Computed values

| formula | symmetry | system | theory | remark | result |
|---|---|---|---|---|---|
| tetragonal Ba2 O6 Ti1 Zr1 | P4/mmm, tetragonal | - | GLLB-SC | doubtful | mh* (harmonic average over directions) 1.752 m_0 |
| tetragonal Ba2 Hf1 O6 Pb1 | P4/mmm, tetragonal | uniaxial strain ∥ [001]: -1.2% | DFT-PBEsol | doubtful | mh* (harmonic average over directions) 1.408 m_0 |
| orthorhombic Hf1 O4 Zr1 | Cmmm, orthorhombic | - | DFT-PBEsol | - | mh* (harmonic average over directions) 1.945 m_0 |
| rocksalt LiCl | Fm-3m, cubic | biaxially strained by -1% in the (001) plane | DFT-r2SCAN | doubtful | mh* (harmonic average over directions) 1.138 m_0 |
| orthorhombic Li1 Na1 O6 Ta2 | Cmmm, orthorhombic | - | DFT-PBEsol | doubtful | mh* (harmonic average over directions) 1.687 m_0 |
| tetragonal PbTiO3 | - | - | DFT-PBEsol | - | mh* (harmonic average over directions) 0.468 m_0 |
| Bi2 In1 Sb1 Te6 | - | 2D form | DFT-PBE | doubtful | mh* (harmonic average over directions) 0.369 m_0 |
| MgIn2GeO6 | R3 | - | DFT-PBEsol | doubtful | mh* (harmonic average over directions) 1.838 m_0 |
| tetragonal Ba1 O6 Sr1 Ti2 | P4/mmm, tetragonal | in the BaSrHf2O6 lattice | GLLB-SC | doubtful | mh* (harmonic average over directions) 1.533 m_0 |
| rhombohedral Al1 Lu1 O6 Sc1 Y1 | R3, rhombohedral | in the LuInScAlO6 lattice | WC | - | mh* (harmonic average over directions) 1.880 m_0 |
| LaHO2 | P21/m | -4.5% biaxial strain in the (001) plane | DFT-r2SCAN | - | mh* (harmonic average over directions) 3.168 m_0; strain energy per atom 28.85 meV atom⁻¹; average in-plane stress (tensile positive) -7.769 GPa |
| monoclinic O6 Pb1 Si1 Sn1 | P2, monoclinic | - | DFT (LDA) | doubtful | mh* (harmonic average over directions) 5.026 m_0 |